Computed values

At the rev-vdW-DF2 level, HgPbS<sub>2</sub> [R3m] shows a mean atomic volume of 27.2 Å3/atom. At the DFT (r2SCAN) level, HfO<sub>6</sub>SnSr<sub>2</sub> [Fm-3m] (P = 3 GPa) shows an a-axis length of 8.125 angstrom, a ρ of 7.040 g/cm3 and a mean bond length between the Sn site and its 6 nearest neighbours of 2.028 angstrom. According to PET-MAD-S 1.6 (machine-learned potential), CrCsLiO<sub>4</sub> [F-43m] (-1.5% isotropic strain within the (111) plane) has a mean atomic volume of 18.6 Å3/atom. At the DFT (r2SCAN) level, NRuW [P4/nmm] (+2.4% [100] uniaxial strain, lateral dimensions fixed) shows an average DOS within approximately ±0.2 eV of the Fermi level of 0.698 states/eV per atom, a strain energy of 12.69 meV per atom and a uniaxial stress (+ tensile, − compressive) of 14.15 GPa.